Within r²SCAN, the neutral H interstitial (H(i)) in Pt3NaB in P6/mmm, no. 191 (30-site supercell) is found to have a maximum displacement of a host atom from its unrelaxed position of 0.098 Å.
Within GGA-PBE, the neutral Cu interstitial (Cu(i)) in Lu2Y2La2O9 in P3m1, no. 156 (45-site supercell) is found to have a maximum displacement of a host atom from its unrelaxed position of 0.614 Å.
A neutral Te self-interstitial (Te(i)) in Cd5SeTe4 in Cm, no. 8 (30-site supercell) was studied in GGA-PBEsol, where its maximum displacement of a host atom from its unrelaxed position equals 1.373 Å.
A neutral S self-interstitial (S(i)) in Zn2CdMgS4 in P3m1, no. 156 (biaxially strained by +1.5% in the (0001) plane, cell of 32 atoms) was studied in GGA-PBEsol, where its maximum displacement of a host atom from its unrelaxed position equals 1.173 Å.
The neutral He interstitial (He(i)) in Ge5C in P3m1, no. 156 (24-site supercell) was studied in r²SCAN, where its maximum displacement of a host atom from its unrelaxed position equals 0.070 Å.
A neutral Se self-interstitial (Se(i)) in K2Se3 (potassium triselenide) in Cc, no. 9 (30-site supercell) was studied in r²SCAN, where its maximum displacement of a host atom from its unrelaxed position equals 2.317 Å.
Within GGA-PBEsol, a neutral Cu interstitial in Si in R-3m (under +1% of biaxial strain in the (111) plane, 32-atom cell) is found to have a maximum displacement of a host atom from its unrelaxed position of 0.076 Å.
Within PBE+D3(BJ), a neutral S self-interstitial (S(i)) in SnTiS3Se in P3m1, no. 156 (24-site supercell) is found to have a maximum displacement of a host atom from its unrelaxed position of 0.330 Å.
A neutral P self-interstitial (P(i)) in InAl3P4 in P-43m, no. 215 (32-site supercell) was studied in GGA-PBEsol, where its maximum displacement of a host atom from its unrelaxed position equals 1.039 Å.
Within rev-vdW-DF2, a neutral W vacancy (10-fold site) in W2Mo2STe7 in Pm (24-atom cell) is found to have a maximum displacement of a host atom from its unrelaxed position of 0.429 Å.
Within GGA-PBEsol, a neutral Zn interstitial in MgZnSe2 in P3m1 (36-atom cell) is found to have a maximum displacement of a host atom from its unrelaxed position of 0.104 Å.
A neutral Cu interstitial in WO3 in Pm-3m (32-atom cell) was studied in r²SCAN, where its maximum displacement of a host atom from its unrelaxed position equals 0.034 Å.
A neutral vanadium self-interstitial in VMoTe4 in P-6m2, no. 187 (24-site supercell) was studied in rev-vdW-DF2, where its maximum displacement of a host atom from its unrelaxed position equals 0.326 Å.
Within GGA-PBE, a neutral N self-interstitial (N(i)) in MoWN2 in P63/mmc, no. 194 (32-site supercell) is found to have a maximum displacement of a host atom from its unrelaxed position of 0.666 Å.
Within GGA-PBE, a neutral S interstitial in TlInP2S7 in C2 (33-atom cell) is found to have a maximum displacement of a host atom from its unrelaxed position of 1.121 Å.
Within r²SCAN, a neutral K self-interstitial (K(i)) in K5Cl4I in C2/m, no. 12 (30-site supercell) is found to have a maximum displacement of a host atom from its unrelaxed position of 0.635 Å.
A neutral O self-interstitial (O(i)) in Ga2O3 (gallium oxide) in P-1, no. 2 (30-site supercell) was studied in GGA-PBE, where its maximum displacement of a host atom from its unrelaxed position equals 0.488 Å.
Within GGA-PBEsol, a neutral Pt interstitial in PtTe in R-3m (28-atom cell) is found to have a maximum displacement of a host atom from its unrelaxed position of 0.118 Å.
A neutral S self-interstitial (S(i)) in 3R-tungsten disulfide (36-site supercell) was studied in PBE+D3(BJ), where its maximum displacement of a host atom from its unrelaxed position equals 0.805 Å.
Within GGA-PBE, the neutral H interstitial (H(i)) in Al6WTi in C2/m, no. 12 (24-site supercell) is found to have a maximum displacement of a host atom from its unrelaxed position of 0.072 Å.
A neutral H interstitial in NbMoS4 in P-6m2 (24-atom cell) was studied in PBE+D3(BJ), where its maximum displacement of a host atom from its unrelaxed position equals 0.037 Å.
Within GGA-PBEsol, a neutral Ga interstitial in In3Ga2AlP6 in P3m1 (36-atom cell) is found to have a maximum displacement of a host atom from its unrelaxed position of 0.111 Å.
Within GGA-PBEsol, a neutral Pt self-interstitial (Pt(i)) in tetragonal diplatinum silicide (24-site supercell) is found to have a maximum displacement of a host atom from its unrelaxed position of 0.237 Å.
A neutral O self-interstitial (O(i)) in tetragonal molybdenum dioxide (24-site supercell) was studied in GGA-PBE, where its maximum displacement of a host atom from its unrelaxed position equals 0.478 Å.
A neutral Al self-interstitial (Al(i)) in AlScN2 in R3m, no. 160 (28-site supercell) was studied in r²SCAN, where its maximum displacement of a host atom from its unrelaxed position equals 0.264 Å.
A neutral Sn self-interstitial (Sn(i)) in SnGe5N8 in Pm, no. 6 (28-site supercell) was studied in r²SCAN, where its maximum displacement of a host atom from its unrelaxed position equals 1.209 Å.
Within r²SCAN, the neutral C interstitial (C(i)) in face-centered cubic iridium (27-site supercell) is found to have a maximum displacement of a host atom from its unrelaxed position of 0.112 Å.
The neutral H interstitial (H(i)) in VCd2AsO7 in Cm, no. 8 (33-site supercell) was studied in DFT-LDA, where its maximum displacement of a host atom from its unrelaxed position equals 0.299 Å.
Within GGA-PBEsol, a neutral vacant Ge site (VGe) in cubic cobalt monogermanide (32-site supercell) is found to have a maximum displacement of a host atom from its unrelaxed position of 0.139 Å.
Within r²SCAN, a neutral vacant S site (VS) in Na3TaS4 (sodium tetrathiotantalate) in P-43m, no. 215 (32-site supercell) is found to have a maximum displacement of a host atom from its unrelaxed position of 0.292 Å.
A neutral H interstitial in NbWTe4 in P-6m2 (24-atom cell) was studied in rev-vdW-DF2, where its maximum displacement of a host atom from its unrelaxed position equals 0.110 Å.
Within GGA-PBE, the neutral H interstitial (H(i)) in AlInO3 in R3c, no. 161 (40-site supercell) is found to have a maximum displacement of a host atom from its unrelaxed position of 0.153 Å.